GGA-PBEsol run on LiNbO3 (R3c), LiNbO3-type structure, in biaxial tension in (0001), equal strains in the plane, free along its normal (remark: not checked against measurements; in r2SCAN an instability sets in before the peak) finished: biaxial σ_ideal (true stress, first peak) = 10.7 GPa, in-plane equibiaxial strain ΔL/L0 at the stress peak = 9 %
r²SCAN run on aluminum (Al) (Fm-3m, cubic), biaxial tension, εxx = εyy, σzz = 0, z ⊥ (100) (remark: not checked against measurements) finished: biaxial σ_ideal (true stress, first peak) = 7.55 GPa, in-plane equibiaxial strain ΔL/L0 at the stress peak = 9 %, theoretical strength as a fraction of the biaxial elastic modulus = 0.051
RPBE run on MoSi2 (I4/mmm), C11b structure, in biaxial tension in (001), equal strains in the plane, free along its normal (remark: not checked against measurements) finished: biaxial σ_ideal (true stress, first peak) = 31.3 GPa, in-plane equibiaxial strain ΔL/L0 at the stress peak = 14 %